Simulation summary

r²SCAN+rVV10//rev-vdW-DF2 predicts that the reaction Al(N(CH3)2)2(acac)* → Al(N(CH3)2)2* + acac* on Al-terminated Ni2Al3(10-11) (acac: acetylacetonate) (remark: the same calculation in rev-vdW-DF2 missed its lab check; the saddle has no imaginary mode on a rigid slab) has an activation barrier from the adsorbed reactant of 1.16 eV and an energy of the transition state relative to the gas-phase reactant of -2.69 eV. optB88-vdW//rev-vdW-DF2 predicts that the reaction HfCp2* → Hf(Cp)* + (Cp)* on Si-terminated HfSi(210) (axes b < c < a) (remark: the same calculation in rev-vdW-DF2 missed its lab check; DFT didn't follow the whole path) has an activation barrier from the adsorbed reactant of 0.59 eV. optB88-vdW//rev-vdW-DF2 gives the reaction HCO* → CO* + H* on Al-terminated NiAl(100) (remark: the same calculation in rev-vdW-DF2 missed its lab check) an activation barrier from the adsorbed reactant of 1.93 eV. RPBE//rev-vdW-DF2 gives the elementary step CH<sub>3</sub>OH(ads) → CH<sub>2</sub>OH(ads) + H(ads) on Mo(110) at a toluene precoverage of 1.1 nm⁻² (A = 1.75 nm²) an activation barrier from the adsorbed reactant of 0.95 eV and a reverse activation barrier from the separately adsorbed products of 1.01 eV. rev-vdW-DF2 gives Ir(hfac)(CO)<sub>2</sub>(ads) → Ir(CF<sub>3</sub>C(O)CC(CF<sub>3</sub>)O)(CO)<sub>2</sub>(ads) + H(ads) on Ir(111) bearing 5.6 CO per square nanometre (1.61 nm² cell, hfac: hexafluoroacetylacetonate) (remark: this method missed its lab check on clean surfaces' barriers) an activation barrier from the adsorbed reactant of 0.76 eV and an energy of the transition state relative to the gas-phase reactant of -0.76 eV. RPBE//rev-vdW-DF2 predicts that SiHCl<sub>3</sub>* → SiCl<sub>3</sub>* + H* on Si-terminated CoSi<sub>2</sub>(111) with 16.1 Si/nm² preadsorbed (A = 1.12 nm²) (remark: the reactant is unbound in this method, so this means little) has an activation barrier from the adsorbed reactant of 0.84 eV. rev-vdW-DF2 predicts that the dissociation of adsorbed SiF<sub>4</sub> into adsorbed SiF<sub>3</sub> and adsorbed F on the Si-terminated (011) surface of IrSi (b < a < c setting) precovered with 5.1 Cl per nm² (A = 1.57 nm²) (remark: this method missed its lab check on clean surfaces' barriers; the layer rearranges into a higher form than its reference, and a lower one may exist) has an activation barrier from the adsorbed reactant of 1.37 eV, a reverse activation barrier from the separately adsorbed products of 1.30 eV, an energy of the transition state relative to the gas-phase reactant of 1.18 eV and an energy of the transition state less that on the clean surface, both relative to the gas of 0.83 eV. rev-vdW-DF2 gives Ru(acac)2(CO)<sub>2</sub>* → Ru(CH<sub>3</sub>C(O)CHC(CH<sub>2</sub>)O)(acac)(CO)<sub>2</sub>* + H* on B-modified Ru(0001) (B coverage 23.9 nm⁻²) (1.59 nm² cell, acac: acetylacetonate) (remark: this method missed its lab check on clean surfaces' barriers; the surface itself rearranges; the search may have missed a lower arrangement of the layer) an activation barrier from the adsorbed reactant of 1.27 eV, an energy of the transition state relative to the gas-phase reactant of -0.69 eV and an energy of the transition state less that on the clean surface, both relative to the gas of 2.15 eV.